Calculated properties

Q: What does binary-encounter-Bethe (BEB) theory on G0W0 levels//ωB97X-D3(BJ) give for gaseous PhNHMe (name: N-methylaniline) (remark: this method missed its lab check)?
A: The maximum total electron-impact ionization cross section is 20.0 Å².

Q: What does PBE0-D3(BJ)/SMD//B3LYP-D4 give for Hf-N scission by HCl at an oxidized Hf nitride surface (aqueous, cluster model HfF3-NHHf(OH)3) (3 further explicit waters, etchant at 1 mol/L, its parts already together, a path on which the metal first binds the new group) (remark: this method missed its lab check; the metal has fewer neighbors than in many solids, so may react far more easily than its film; the metal may hold too few waters; ωB97M-V's barriers on metals are below measured ones; forms with a further bridge, which can be much lower, were left out)?
A: The maximum Gibbs energy rise from the reactants or any minimum to a later transition state at 25 °C is 60.6 kJ mol⁻¹ and the log10 of the per-bond transition state theory rate in s⁻¹ at 25 °C with 1 M preformed etchant complex is 2.2.

Q: What does rev-vdW-DF2 give for Al(C2H5)3(ads) on Al3Ta(110) (Al-term., 7.2 CH3/nm² preadsorbed) (1.4 nm² cell) (remark: this method missed its lab check on clean surfaces; it may split as it lands; an adsorbed state may be short-lived; the layer has a lower arrangement that the search missed; it binds differently on the clean surface)?
A: The coverage-induced change in adsorption energy from the clean surface (positive if weaker) is 0.76 eV.

Task: estimate the r²SCAN molecular dynamics result for the recoil ejection of AlF from the surface of fluorinated α-Al2O3(0001), with 15.3 bridging F per nm², then modified (O replaced by 2 F: 4.4 per nm²) (kick along the outward normal to the group AlF as a whole with ligands that it shared with its neighbours, which has 5 Al-F and 1 F-Al bonds to the surface and whose Al lies 1.17 Å below the highest atom, 1.37 nm² cell at 0 K) (remark: not checked against measurements).
Answer: est. post-escape outward K.E. of AlF3 (recoil energy 10.09 eV) 0.38 eV, est. post-escape outward K.E. of AlF3 (recoil energy 13.03 eV) 4.13 eV and est. post-escape outward K.E. of AlF3 (recoil energy 21.72 eV) 9.90 eV

Task: estimate the r²SCAN on HSE06 geometries result for an In–Li defect pair (In_{Hf}–Li_{i}) in baddeleyite-type hafnium dioxide (charge -1, spin 1/2, about C1 symmetry, nucleus: Li with 4 O at 1.88 to 1.96 Å, 1 In at 2.42 Å and 1 Hf at 2.53 Å, part of the defect, 2.53 Å from the atom with the most spin) (remark: this charge is never the stable one).
Answer: contact hyperfine coupling to the lithium-7 nucleus -1.56 MHz, anisotropic ⁷Li hyperfine constant b (A∥ = a + 2b) 0.70 MHz, ⁷Li quadrupolar coupling constant CQ -0.50 MHz and Voronoi atomic spin population ρ 0.011 electrons

Task: estimate the r2SCAN result for an O vacancy occupied by a single H atom in amorphous In-Si-Zn-O (In:Si:Zn = 3:1:2) (charge 0, with H bonded to Si at 1.50 Å, In at 2.31 Å, and 2.47 Å from the nearest O) (remark: a learned potential made the glass).
Answer: Bader charge on H -0.74 e

Q: What does LC-ωPBE-D3(BJ)/SMD//B3LYP-D4 give for the aqueous cleavage of the Si-H bond of SiH(NH2)2-H (a cluster model of hydrogen-rich nitride or polysilazane) by F⁻ (3 further explicit waters, etchant at 1 mol/L, an alternative to the lowest path found, associative path) (remark: this method missed its lab check)?
A: The maximum Gibbs energy rise from the reactants or any minimum to a later transition state at 25 °C is 104.9 kJ mol⁻¹.

Task: estimate the BEEF-vdW on rev-vdW-DF2 geometries result for an ordered monolayer of the thiol C6HF5S (R-SH → RS* + ½ H2, R = pentafluorophenyl) on adsorbate-free Al(111) surface (2.9 molecules per nm², 1 per cell) (remark: this kind of calculation missed its lab check; such changes were mostly too negative; a thicker slab binds a little more weakly).
Answer: work function shift relative to the uncoated surface 0.73 eV

Q: What does optB86b-vdW on r²SCAN geometries give for Ir diffusion by exchange with a vacancy in cubic nickel monoaluminide (NiAl) (space group #221) (starting from Ir on Al's site and a vacancy of Al, whose lowest pair has Ir moved to Ni's site) (remark: not checked against measurements; a lower, disordered structure isn't counted; an upper bound; activation energies built on it missed their lab check)?
A: The migration barrier in all three dimensions is 2.07 eV and the highest saddle-point energy for solute jumps, relative to the most stable solute–vacancy pair is 1.18 eV.

Q: What does r²SCAN on HSE06 geometries give for C on N's site next to Mg on Al's site in wurtzite AlN (space group P63mc) (charge 0, spin 1, about Cs symmetry, nucleus: N with 4 Al at 1.87 to 1.92 Å, 3.11 Å from the atom with the most spin, mean of 2 alike) (remark: the ground state is unsure)?
A: The quadrupolar coupling constant CQ for nitrogen-14 is 0.44 MHz and the Voronoi atomic spin population ρ is 0.065 electrons.

Task: estimate the PBEsol at r²SCAN's lattice result for a P–vacancy defect pair (PIn–VIn) in zinc-blende indium monophosphide (charge -1, Cs symmetry) (remark: further local modes may be missing).
Answer: shortest P–P bond length at the defect (64-site supercell, single k-point) 2.202 Å

Q: What does r²SCAN+rVV10 on r²SCAN geometries give for interstitial Co in amorphous Nb2O5 (Fermi level at mid-gap) (remark: not checked against measurements; a learned potential made the glass)?
A: The thermodynamically stable charge state is 2 e.

Task: estimate the r²SCAN+rVV10 result for the reaction O-InMe2* + N2O → O-InMe(OMe)* + N2 (oxidant's insertion; following O-H* + InMe3 → O-InMe2* + CH4; the grafted In is bonded to one O and one OH of the surface) on hydroxylated bixbyite In2O3(111), with 3.4 bridging OH per nm² (1.78 nm² cell).
Answer: TS bond length of the new In-O bond 2.26 Å, TS bond length of the new C-O bond 2.27 Å, TS bond length of the scissile In-C bond 2.38 Å, TS bond length of the scissile O-N bond 1.49 Å and transition-state ν_imag (lower bound) 720 cm-1

Task: estimate the harmonic transition-state theory on r²SCAN+rVV10//rev-vdW-DF2 result for Al(CH3)3* dissociation into Al(CH3)2* and CH3* on F-precovered Ru(0001) (11.8 F/nm²) (1.02 nm² cell) (remark: the same calculation in rev-vdW-DF2 missed its lab check on clean surfaces' barriers; it may split as it lands; no saddle, as the path falls straight to the products; may be too fast, as any rise to the separated fragments isn't counted).
Answer: log10 k_fwd (s⁻¹) at 200 °C 12.1, log10 k_fwd (s⁻¹) at 300 °C 12.6 and log10 k_fwd (s⁻¹) at 400 °C 12.9

Q: What does r2SCAN give for Ni on a Ru site at the Σ7 (321)[-111] symmetric tilt grain boundary of CsCl-structured RuAl (most stable site, one solute atom per 1.00 nm²)?
A: The shortest Ni-Al distance from the solute is 2.41 Å, the shortest Ni-Ru distance from the solute is 2.73 Å, the Bader charge on the Ni solute atom is -1.63 e and the Voronoi volume of the Ni solute is 12.2 Å³.

Task: estimate the r²SCAN+rVV10 result for monoclinic (P21/c) Hf0.5Zr0.5O2 with Si on 6.25% of the cation sites and Ce on 6.25% of the cation sites (stress-free, one quasi-random Hf14Zr14Si2Ce2O64 cell) (remark: the monoclinic phase is strongly distorted).
Answer: effective coordination number of Si 4.4, mean bond length around Si 1.715 Å, effective coordination number of Hf 6.4, mean bond length around Hf 2.120 Å, effective coordination number of Zr 6.4 and mean bond length around Zr 2.126 Å

Task: estimate the r2SCAN result for a Zn atom (with a share of the trapped electrons; neighbours O at 1.94, 2.08 and 2.11 Å; nearest metal Zn at 2.45 Å; 2.38 Å from the defect) at interstitial H (charge -1; as a hydroxyl; nearest metals Zn at 2.4 Å, Zn at 2.4 Å, Zn at 2.7 Å, Zn at 2.8 Å and Zn at 2.9 Å) in amorphous oxide of In and Zn in the atomic ratio 1:3 (remark: not checked against measurements; a learned potential made the glass; it may ionize in a larger cell; metals trap two of the electrons, and in HSE06 such forms are almost never as stable as charge +1; includes a lasting rearrangement of the glass; without the cell's charged background, about 0.2 eV higher per unit of positive charge; with the core hole its sign may differ).
Answer: initial-state contribution to the Zn 1s binding energy shift from the average over Zn atoms in the defect-free film 0.78 eV and initial-state Zn 1s core-level binding energy shift relative to the same atom in the defect-free structure 0.40 eV

Task: estimate the ωB97M-V/SMD//B3LYP-D4 result for the aqueous cleavage of the Si-O bond of Si(CH3)(OH)2-OSiH3 (a cluster model of a low-k organosilicate) by HF (no further explicit waters, etchant at 1 mol/L, associative path) (remark: this method missed its lab check).
Answer: free energy of the pre-reaction complex with respect to the isolated reactants at 25 °C 4.5 kJ mol⁻¹, ΔG at 25 °C from the separated reactants to the first transition state (Si–F bond formation with hydrogen transfer) 96.6 kJ mol⁻¹, ΔG(INT) vs. separated reactants (adduct, 25 °C) 52.4 kJ mol⁻¹, Gibbs free energy of TS2 (Si–O bond cleavage with H transfer) relative to the separated reactants at 25 °C 94.7 kJ mol⁻¹ and ΔGPC relative to isolated reactants (T = 25 °C) -10.5 kJ mol⁻¹

Q: What does LAK on r²SCAN geometries give for an O atom (bonded to 4 In at 2.04 to 2.24 Å) in amorphous In-Ga-Zn oxide (In:Ga:Zn = 10:1:1) (defect-free, quenched sample 6) (remark: such values missed their lab check; a learned potential made the glass)?
A: The oxygen-17 quadrupolar coupling C_Q is -1.22 MHz.

Task: estimate the HSE06 ΔSCF on r²SCAN geometries result for amorphous In-Ga oxide (In:Ga = 2:1) (defect-free) (remark: such values missed their lab check; a learned potential made the glass).
Answer: change in the average O 1s minus Ga 2p core-level binding-energy separation with respect to crystalline β-Ga2O3, mean over 8 quenched samples -0.42 eV, change in mean BE(O 1s) − BE(Ga 2p), quenched minus crystalline β-Ga2O3, lowest of 8 quenched samples -0.49 eV, shift in mean EB(O 1s) − EB(Ga 2p) with respect to crystalline β-Ga2O3, largest of 8 quenched samples -0.34 eV, 1-standard-deviation spread of the change in the mean oxygen 1s minus gallium 2p binding energy difference over 8 quenched samples 0.05 eV, change in the mean O 1s − In 3d binding-energy difference relative to crystalline In2O3, mean over 8 quenched samples -0.03 eV and change in the mean O 1s − In 3d binding-energy difference relative to crystalline In2O3, lowest of 8 quenched samples -0.13 eV

Q: What does RPBE give for cubic boron monoarsenide (BAs) (space group #216) (under a constant hydrostatic pressure of 8 GPa, in tension along [111], other stresses relaxed, stress and strain counted from the hydrostatic state)?
A: The true tensile stress σ at ε = 1% is 3.48 GPa, the true tensile stress σ at ε = 2.5% is 8.43 GPa, the true tensile stress σ at ε = 5% is 15.9 GPa, the true tensile stress σ at ε = 7.5% is 22.2 GPa, the true tensile stress σ at ε = 10% is 27.4 GPa and the true tensile stress σ at ε = 12.5% is 31.2 GPa.

Task: estimate the RPBE result for Ni at the coincidence interface of Ru(0001) with N-terminated TiN(111) (one solute atom per 1.01 nm², matched at 16:13 surface cells, rotated by 13.9°, TiN strained by 0.3% and 0.3%) (remark: the same calculation in r2SCAN missed its lab check; an idealized interface, with no sites tried inside the TiN).
Answer: change in Griffith work of interfacial separation per solute atom (Rice-Wang, negative if embrittling), solute on the TiN fracture surface 0.26 eV

Q: What does r²SCAN+rVV10 give for the etch step (*O)3Si(CH3) + HF(g) + H2O(g) → (*O)3SiF + CH4(g) + H2O(g) (HF replacing CH3, with H2O as the proton's relay) on α-cristobalite SiO2(101) with 4.9 Si-CH3 per nm² (1.63 nm² cell) (remark: this method missed its lab check on barriers)?
A: The forward barrier from the adsorbed state is 1.94 eV, the barrier height relative to the separated reactants is 1.02 eV and the transition-state energy relative to the adsorbed products is 3.14 eV.

Q: What does PBEsol give for migration of the Ru interstitial in anatase titanium(IV) oxide (path: the lowest for long-range travel, charge +2) (remark: not checked against measurements)?
A: The minimum eigenvalue of ΔPij = Pij(saddle) − ⟨Pij(ground state)⟩, averaged over orientations, P being the elastic dipole tensor (positive for expansion) is -5.0 eV, the intermediate principal value of the saddle-point elastic dipole tensor relative to the orientation-averaged ground state (positive = expansive) is -0.1 eV and the largest eigenvalue of ΔPij = Pij(saddle) − ⟨Pij(ground state)⟩ averaged over orientations (positive for lattice expansion) is 8.0 eV.